Within an optimally tuned hybrid (PBE-based, with a spin-orbit correction), Ag2GaAlO4 (P-3m1) is found to have a calculated excess of the least direct gap over the band gap, by the optimally tuned hybrid of 1.40 eV. NaTmW2O8 (#13) was studied in an optimally tuned hybrid (PBE-based) (remark: 4f levels left out), where its calculated excess of the least direct gap over the band gap, by the optimally tuned hybrid equals 0.19 eV, its tuned share of exact exchange at short range equals 24.7 % and its spread of the Wannier function that it's tuned on equals 1.08 Å². Li5TaO5 (#12) was studied in an optimally tuned hybrid (PBE-based, with a spin-orbit correction), where its calculated excess of the least direct gap over the band gap, by the optimally tuned hybrid equals 0.06 eV. Within an optimally tuned hybrid (PBE-based), NdH2Br (#166) (remark: 4f levels left out) is found to have a calculated excess of the least direct gap over the band gap, by the optimally tuned hybrid of 0.19 eV, a tuned share of exact exchange at short range of 31.2 % and a spread of the Wannier function that it's tuned on of 2.17 Å². YCu3S3 (R-3) was studied in an optimally tuned hybrid (PBE-based, with a spin-orbit correction), where its calculated excess of the least direct gap over the band gap, by the optimally tuned hybrid equals 0.28 eV. Cu2AlBS4 (#82) was studied in an optimally tuned hybrid (PBE-based, with a spin-orbit correction), where its calculated excess of the least direct gap over the band gap, by the optimally tuned hybrid equals 0.00 eV. ilmenite-type CuVO3 (#148) was studied in an optimally tuned hybrid (PBE-based, with a spin-orbit correction), where its calculated excess of the least direct gap over the band gap, by the optimally tuned hybrid equals 0.04 eV. Within an optimally tuned hybrid (PBE-based, with a spin-orbit correction), Ba4ZrO6 (#167) is found to have a calculated excess of the least direct gap over the band gap, by the optimally tuned hybrid of 0.00 eV.